Ba2ErNbO6 [Fm-3m] / r2SCAN / K/G: 1.69 / vl: 6.26 km s⁻¹ / vt: 3.60 km s⁻¹ / mean acoustic wave velocity: 4.00 km s⁻¹ / θ_Debye: 483 K / minimum lattice thermal conductivity: 1.2 W/m-K